First-principles data

crystal, system, theory, remark, heat of reaction at 298 K (ΔH) [eV]
reaction Ni(CH2CHCH2)Cp(g) + 8 H2O2(g) → Ni(s) + 8 CO2(g) + 13 H2(g), -, ωB97M(2) with measured sublimation enthalpies, the same calculation in ωB97M-V missed its lab check, -22.67
reaction Cu(hfac)(vtms)(g) + 3 Al(CH3)3(g) → CuAl2(s) + Al(hfac)(CH3)2(g) + vtms(g) + 7/8 CH3CCH(g) + 35/8 CH4(g), "hfac: hexafluoroacetylacetonate, vtms: vinyltrimethylsilane, SiC5H12", CCSD(T) with measured sublimation enthalpies and rev-vdW-DF2's formation energy of the solid, -, -2.50
reaction ScBr3(g) + 5/2 SiH3Cl(g) → ScSi(s) + 3/2 SiBr2(g) + 5/2 H2(g) + 5/2 HCl(g), -, CCSD(T) with measured sublimation enthalpies and rev-vdW-DF2's formation energy of the solid, -, 4.20
"reaction of 5 Ti(N(CH3)2)4 with 3 SiCl4, both gaseous, to give solid Ti5Si3 plus 20 CH3NCH2, 4 H2 and 12 HCl in the gas phase", -, ωB97M-V with measured sublimation enthalpies and rev-vdW-DF2's formation energy of the solid, this method missed its lab check, 29.64
reaction 5 MoH2Cp2(g) + 3/2 Si2Cl6(g) + 29/2 H2(g) → Mo5Si3(s) + 5 CpH(g) + 25/2 C2H4(g) + 9 HCl(g), -, ωB97M-V with measured sublimation enthalpies and rev-vdW-DF2's formation energy of the solid, this method missed its lab check, 1.27
reaction Mo(N(CH3)2)4(g) + 4 BH3(g) → Mo(s) + 4 BH2N(CH3)2(g) + 2 H2(g), -, ωB97M(2) with measured sublimation enthalpies, the same calculation in ωB97M-V missed its lab check, -8.55
reaction Ir(acac)3(g) + 18 HCOOH(g) → Ir(s) + 33 CO(g) + 39/2 H2(g) + 9 H2O(g), acac: acetylacetonate, ωB97M-V with measured sublimation enthalpies, this method missed its lab check, 23.15
reaction Ru(C6H6)(chd)(g) + 12 NH3(g) → Ru(s) + 12 HCN(g) + 19 H2(g), "chd: 1,3-cyclohexadiene", CCSD(T) with measured sublimation enthalpies, -, 19.44
gas-to-solid reaction Ti(N(CH3)2)4(g) + 2 SiHCl3(g) → TiSi2(s) + 4 HCN(g) + 4 CH4(g) + 6 HCl(g), -, CCSD(T) with measured sublimation enthalpies and rev-vdW-DF2's formation energy of the solid, -, 7.50
reaction CoCp2(g) + 2 SiH3N(CH3)2(g) → CoSi2(s) + 2 CH3NCH2(g) + 5 C2H2(g) + 4 H2(g), -, ωB97M-V with measured sublimation enthalpies and rev-vdW-DF2's formation energy of the solid, this method missed its lab check, 9.87
reaction Cu(acac)2(g) + chd(g) → Cu(s) + Hacac(g) + C6H6(g) + CH3C(CH2)OH(g) + CH2CO(g), "Hacac: acetylacetone (enol), acac: acetylacetonate, chd: 1,3-cyclohexadiene", ωB97M(2) with measured sublimation enthalpies, the same calculation in ωB97M-V missed its lab check, 0.54
reaction Rh(CH2CHCH2)(CO)2(g) + 7/2 O3(g) → Rh(cr) + 5 CO2(g) + 5/2 H2O(g), -, ωB97M-V with measured sublimation enthalpies, this method missed its lab check, -31.12
reaction 6 Al(C2H5)3(g) + 1/2 [ScCl3]2(g) → Al3Sc(s) + 3 Al(C2H5)2Cl(g) + 12 C2H4(g) + 6 H2(g), -, CCSD(T) with measured sublimation enthalpies and rev-vdW-DF2's formation energy of the solid, -, 8.93
MoI4(g) + 4 SiH3N(CH3)2(g) → MoSi2(s) + 4 CH3NCH2(g) + 2 SiI2(g) + 8 H2(g), -, CCSD(T) with measured sublimation enthalpies and rev-vdW-DF2's formation energy of the solid, -, 3.84
reaction 2 WOCl4(g) + B2H6(g) → W(s) + WO2Cl2(g) + 2 BCl3(g) + 3 H2(g), -, ωB97M-V with measured sublimation enthalpies, this method missed its lab check, -2.40